First-principles data

crystal	space group	case	functional	result	experiment
güggenite (Cu2MgO3)	-	-	HSE12	density of states within about 0.4 eV of the Fermi level 0.169 states/eV per atom	-
B2 InPd	-	Zn at the Pd position (Zn_Pd), 1 in 16	DFT-PBEsol	density of states within about 0.4 eV of the Fermi level 0.335 states/eV per atom	-
Y2NiGe2	C2/m	-	WC	density of states within about 0.4 eV of the Fermi level 0.650 states/eV per atom	-
Heusler Co2GaMn	Fm-3m, cubic	-	DFT-r2SCAN	density of states within about 0.4 eV of the Fermi level 0.790 states/eV per atom; spin polarisation near the Fermi level 7.53 %; largest spin moment on one atom 3.006 μB	ordered moment 3 μB (L21, for Mn)